formula, space group, system, functional, remark, result, experiment
MgTe2Zn, "Pmn2_1, No. 31", -, HSE06 hybrid DFT, -, theoretical energy gap 2.5 eV, -
MgO3Si, "C2/m, No. 12", "(100) facet, 6.3 Å thick layer", DFT (PBEsol), -, conduction band minimum below the vacuum level 3.0 eV, -
AgAu4, "C2/m, No. 12", "(001) facet, 6.1 Å thick layer", PBE+D3, -, work function Φ 5.0 eV, -
wurtzite CdS, -, "(10-10) facet, 10.7 Å thick layer", CHGNet 0.3.0+D3(BJ) (machine-learned potential), -, surface energy 0.4 J m⁻², -
AlInI6O18, P3, -, SevenNet-0+D3(BJ) (machine-learned potential), -, cell volume per atom 15 Å³/atom, -
GePd2Si, "Pmc2_1, No. 26", "(010) facet, 18.5 Å thick layer", DFT-LDA, doubtful: it includes the strain energy of another functional's geometry, surface energy 1.9 J m⁻², -
BiGaO3, "R3c, No. 161", "neutral Bi-on-Ga antisite, 30 atoms per supercell", DFT-LDA, -, theoretical maximum gap around the Fermi energy 2.353 eV; theoretical energy of the lowest unoccupied state relative to the highest occupied state 2.353 eV, -
α-Ga2O3, R-3c, "(0001) surface, 9.0 Å film", HSE06@PBE, -, theoretical smallest valence-to-conduction band gap at the same k-point 4.639 eV, "bulk Ga2O3 (α (corundum), R-3c): smallest direct gap = 5.3 eV"